compound  system  functional  remark  H(298 K) − ΣH(free reactants, 298 K) [kJ/mol]
prereaction complex for gas-phase formation of Ta(CH3O)3Cl2 and CH4 from Ta(CH3O)2(CH3)Cl2 and CH3OH by protonolysis  singlet  PW6B95-D3(BJ)//ωB97X-D3(BJ)  not checked against measurements  -48.4
reactant complex of the gas-phase ligand exchange SnCl2 + SiH3N(CH3)2 → Sn(N(CH3)2)Cl + SiH3Cl  singlet  ωB97M-V//ωB97X-D3(BJ)  not checked against measurements  -86.7
gas-phase product complex of the ligand metathesis Co(acac)2 + SiH2Cl2 → Co(acac)Cl + SiH2ClOC(CH3)(CHC(CH3)(O))  quartet; acac: acetylacetonate  PW6B95-D3(BJ)//ωB97X-D3(BJ)  not checked against measurements  -52.0
the reactant complex of the gas-phase ligand exchange Ni(Me-amd)2 + BH3 → NiH(Me-amd) + BH2N(C(CH3)(NCH3))(CH3)  singlet; Me-amd: N,N'-dimethylacetamidinate  PBE0-D3(BJ)//ωB97X-D3(BJ)  not checked against measurements; spin-contaminated  -144.2
product complex of the gas-phase abstraction Ni(tmeda)Cl2 + F → Ni(CH3N(CH3)CH2CHN(CH3)CH3)Cl2 + HF  doublet; tmeda: tetramethylethylenediamine  PW6B95-D3(BJ)//ωB97X-D3(BJ)  not checked against measurements; spin-contaminated  -257.2
initial complex formed between SiH3N(CH3)2 and SiHCl in the gas phase en route to the insertion product CH3N(CH3)SiH2SiH2Cl  singlet  PBE0-D3(BJ)//ωB97X-D3(BJ)  not checked against measurements  -115.8
reactant-side complex in the gas-phase protolytic ligand exchange TaI5 + HN(CH3)2 → Ta(N(CH3)2)I4 + HI  singlet  r²SCAN-D4//ωB97X-D3(BJ)  not checked against measurements  -96.7
prereaction complex for gas-phase formation of RhF3 and HCl from RhClF2 and HF by protonolysis  triplet  r²SCAN-D4//ωB97X-D3(BJ)  not checked against measurements  -58.1
product complex of the gas-phase protolysis Rh(C2H4)2Cp + PH3 → Rh(C2H4)2(PH2) + CpH  singlet  r²SCAN-D4//ωB97X-D3(BJ)  not checked against measurements  26.8
encounter complex for gas-phase conversion of SiH2(CH3)2 and AlH3 into SiH3CH3 and AlH2(CH3) by ligand exchange  singlet  ωB97M-V//ωB97X-D3(BJ)  not checked against measurements  -35.0
product-side complex on the gas-phase silylation pathway from Co(CH2CHCH2)(CO)3 + Si2Cl6 to Co(SiCl3)(CO)3 + SiCl3CH2CHCH2  singlet  ωB97M-V//ωB97X-D3(BJ)  not checked against measurements  -112.8
pre-reactive complex for the oxidative addition reaction W(CO)5 + HBr → WHBr(CO)5 in the gas phase  singlet  PBE0-D3(BJ)//ωB97X-D3(BJ)  not checked against measurements  -69.9
product complex for the gas-phase ligand-exchange reaction SiF2(CH2CH3)2 + Zn(C2H5)2 → SiF(CH2CH3)3 + Zn(C2H5)F  singlet  r²SCAN-D4//ωB97X-D3(BJ)  not checked against measurements  0.2
the reactant complex of the gas-phase abstraction Ru(EtCp)(dmpd) + F → Ru(cyclo[C(CHCH3)CHCHCHCH])(dmpd) + HF  doublet; dmpd: 2,4-dimethylpentadienyl  PBE0-D3(BJ)//ωB97X-D3(BJ)  not checked against measurements  -229.9
encounter complex for gas-phase conversion of Ni(C2H5)Cl and Zn(C2H5)2 into Ni(C2H5)2 and Zn(C2H5)Cl by ligand exchange  singlet  PBE0-D3(BJ)//ωB97X-D3(BJ)  not checked against measurements  -67.6
an intermediate of the gas-phase ligand exchange Ti(CH3)Cl3 + Al(C2H5)3 → Ti(C2H5)Cl3 + Al(C2H5)2(CH3)  singlet, with both the old and the new bonds  PW6B95-D3(BJ)//ωB97X-D3(BJ)  not checked against measurements  -53.3
intermediate complex in the ligand exchange WH(O)2Cl + AlH3 → WH2(O)2 + AlH2Cl in the gas phase  singlet, whose only reacting bonds are the old W-Cl and the new W-H  PW6B95-D3(BJ)//ωB97X-D3(BJ)  not checked against measurements  -162.5
reactant complex of the gas-phase reaction MoCp2 + SiH(OSiH3)3 → MoH(Si(OSiH3)3)Cp2  triplet; second reactant: a molecular model of a hydride; surface modeled: silica  PBE0-D3(BJ)//ωB97X-D3(BJ)  not checked against measurements  -25.2
the product complex of the gas-phase protolysis Ru(CH3)Cp(CO)2 + HI → Ru(CH3)I(CO)2 + CpH  singlet  r²SCAN-D4//ωB97X-D3(BJ)  not checked against measurements  9.6
reactant-side complex in the gas-phase protolytic ligand exchange ZrCl4 + CH3CH(CH3)OH → Zr(CH3CH(CH3)O)Cl3 + HCl  singlet  r²SCAN-D4//ωB97X-D3(BJ)  not checked against measurements  -82.9
the reactant complex of the gas-phase abstraction Rh(Me-amd)(CO)2 + F → Rh(CH3NC(CH2)NCH3)(CO)2 + HF  doublet; Me-amd: N,N'-dimethylacetamidinate  ωB97M-V//ωB97X-D3(BJ)  not checked against measurements  -228.2
product complex (PC) for the abstraction MoI4(g) + SiCl3(g) → MoI3(g) + SiCl3I(g)  quartet  ωB97M-V//ωB97X-D3(BJ)  not checked against measurements  -135.5
product complex for the gas-phase ligand-exchange reaction MoOF4 + TiCl4 → MoOClF3 + TiCl3F  singlet  PBE0-D3(BJ)//ωB97X-D3(BJ)  not checked against measurements  -36.5
prereaction complex for gas-phase formation of GeH(OH)3 and H2 from GeH2(OH)2 and H2O by protonolysis  singlet  ωB97M-V//ωB97X-D3(BJ)  not checked against measurements  -28.8